At the r2SCAN level, In2LuAlS6 (R3) shows a low-frequency dielectric constant of 18.
At the r²SCAN+rVV10+SOC level, K2ThBr6 (P-31m) (ε_[11-20] = -2%, uniaxial) shows a calculated minimum direct band gap of 4.387 eV.